DFT results

compound & space group & case & functional & remark & VBM depth below vacuum [eV] \\
\hline
In1 N2 Sc1 & - & (11$\bar{2}$0)-cut slab, about 7 Å thick, with Y for the outermost Sc & DFT (PBEsol) & - & 4.2 \\
As3 B1 In2 (100) & No. 44 & 5.9 Å film & RPBE & - & 4.7 \\
As1 Br3 I3 Sb1 & - & two-dimensional structure & MS2 & doubtful & 6.9 \\
K4 P2 Zn1 (11$\bar{2}$0) & No. 166 & 5.6 Å film & HSE06@PBE & - & 2.5 \\
Hf1 Se6 Zr2 & No. 162 & two-dimensional structure, 2 layers & rev-vdW-DF2 & - & 5.7 \\
Ga2TeSe & P3m1 & sheet, 3 layers & r2SCAN meta-GGA & doubtful & 4.6 \\
Al2 As1 Ga1 Sr1 (11$\bar{2}$0) & No. 156 & 8.5 Å film & r2SCAN meta-GGA & - & 3.5 \\
In2TeSe & P63mc & sheet, 2 layers & r²SCAN+D3(BJ) & doubtful & 5.3 \\
Ga2 S1 Se1 & No. 186 & two-dimensional structure, 2 layers & DFT-LDA & doubtful & 5.7 \\
S1 Se1 Zn2 (11$\bar{2}$0) & No. 160 & 3.9 Å film & HSE06@PBE & - & 6.7 \\
S1 Se1 Sn1 Zn1 & No. 160 & two-dimensional structure, 3 layers & DFT-LDA & doubtful & 5.0 \\
Mg1 Te2 Zn1 (11$\bar{2}$0) & No. 156 & 4.4 Å film & HSE06@PBE & - & 6.3 \\
Al1 As3 Ga2 (11$\bar{2}$0) & No. 156 & 8.0 Å film & HSE06 hybrid DFT & - & 5.5 \\
Mo1 S2 Te2 W1 & - & two-dimensional structure & DFT (PBE) & - & 5.0 \\
double perovskite Ba$_2$YTaO$_6$ (110) & No. 225 & 12.0 Å film & DFT (PBE) & - & 5.2 \\
monoclinic InTaO$_4$ (001) & - & 10.4 Å film & DFT (PBE) & - & 6.7 \\